DFT results

We ran DFT-r2SCAN on alpha-WO$_3$ [P4/ncc, #130] (-1% biaxial strain parallel to (001)) and found that its maximum phonon frequency at Γ (simulation cell) is 1080 cm-1, its E$_{strain}$ is 1.601 meV per atom and its mean biaxial stress (tension positive) is -1.971 GPa.
We ran DFT-r2SCAN on 2H-Au and found that its B$_0$ is 153 GPa. Experiment gives Au (fcc, Fm-3m) a bulk modulus of 173 GPa (293 K, adiabatic, from elastic moduli).
We ran LDA+U on Ca$_2$CuO$_2$Cl [R$\bar{3}$m, #166] and found that its effective mass of electrons is 0.68 m0.
When HfMo$_2$N [Cmmm, #65] is calculated with PBEsol+DMFT, the largest long-lived d-shell local moment in the paramagnetic state is 0.108 μ_B, the largest unscreened (instantaneous) d-shell local moment is 1.757 μ_B and the quasiparticle mass enhancement is 1.096.
When Ni$_3$Zn [Pm$\bar{3}$m, #221] is calculated with DFT-PBEsol (remark: without LO-TO splitting), the maximum zone-center phonon frequency (no LO-TO splitting) is 285 cm-1.
We ran DFT (LDA) on LaLuIr$_4$B$_4$N$_2$ [Cmmm, #65] and found that its theoretical band gap E$_g$ is 0.00 eV.
When LaPbO$_2$Cl [I4mm, #107] is calculated with SevenNet-l3i5 (machine-learned potential) (remark: without LO-TO splitting), the maximum zone-center phonon frequency (no LO-TO splitting) is 431 cm-1.
We ran DFT-PBEsol on CsTaF6 [Fm-3m] and found that its G$_{VRH}$ is 3.70 GPa, its Hill Young's modulus E$_H$ is 10.08 GPa, its elastic constant C$_{11}$ is 31.88 GPa, its elastic constant C$_{12}$ is 2.47 GPa and its elastic constant C$_{44}$ is 0.68 GPa.
We ran SG4 on AuAlS$_2$ [R$\bar{3}$m, #166] and found that its theoretical minimum vertical band gap is 1.972 eV.
When Pt$_2$Zn$_5$Au [I4/mmm, #139] is calculated with DFT-r2SCAN, the volume is 14.6 Å3/atom.
When Ba$_3$Cu$_2$AgO$_6$ [C2/m, #12] is calculated with MACE-MPA-0 (machine-learned potential), the volume is 16.3 Å3/atom.
We ran DFT-PBEsol on ScRhSi [P$\bar{6}$2m, #189] and found that its volume is 15.4 Å3/atom.
When HfSn$_3$S$_4$Se$_4$ [P3m1, #156] is calculated with rVV10, the enthalpy of formation is -0.62 eV atom⁻¹.
We ran DFT-PBEsol on ZrTi$_3$Si$_4$ [Cm, #8] (remark: without LO-TO splitting) and found that its maximum zone-center phonon frequency (no LO-TO splitting) is 470 cm-1.
We ran DFT-r2SCAN on CaAu [Cmcm, #63] and found that its electronic DOS in a window of about ±0.2 eV centered on the Fermi energy is 0.559 states/eV per atom and its average band velocity magnitude at E$_F$ is 5.516 10⁵ m/s.
When Cu5Ag3 [Amm2] is calculated with DFT-r2SCAN, the theoretical band gap E$_g$ is 0.00 eV.
We ran r²SCAN+D3(BJ) on As$_3$PS$_6$ [P2$_1$, #4] and found that its volume is 23.4 Å3/atom.
We ran PET-MAD-S 1.6 (machine-learned potential) on Ca$_2$CdZn$_2$Te$_5$ [I$\bar{4}$m2, #119] and found that its elastic constant C$_{44}$ is 2.95 GPa and its polycrystalline Poisson's ratio ν (Hill average) is 0.414.
When TiNbCAs [P63mc] is calculated with DFT (LDA), the electronic DOS in a window of about ±0.2 eV centered on the Fermi energy is 0.250 states/eV per atom.
When HfTiN$_2$S [I4mm, #107] (+1% biaxial strain parallel to (001)) is calculated with MS0, the E$_{strain}$ is 2.271 meV per atom and the mean biaxial stress (tension positive) is 2.204 GPa.
When RuAl2 [Fddd] is calculated with DFT-r2SCAN, the maximum first-shell bond length around ruthenium is 2.720 angstrom.
We ran PET-OMat-S (machine-learned potential) on Sc$_4$Sb$_2$AsTe [Cmmm, #65] and found that its enthalpy of formation is -1.11 eV atom⁻¹.
When TiCd$_2$ [P4/nmm, #129] is calculated with DFT (LDA), the theoretical band gap E$_g$ is 0.00 eV.
We ran HSEsol+SOC on SrSF [C2/m, #12] and found that its theoretical band gap E$_g$ is 3.90 eV.